amorphous-phase LaAlO3, reaction Al-O + H2 → Al-H + H-O of one molecule with one Al-O bond, lowest found in a search over such bonds
functional: r2SCAN on r2SCAN+rVV10 geometries
remark: the same calculation in r2SCAN+rVV10 missed its lab check on reaction energies; a learned potential made the glass; the search is unsure in glasses with a metal; the attacked bond doesn't fully break
reaction energy (from the free gas and the empty glass, negative if favourable): 0.08 eV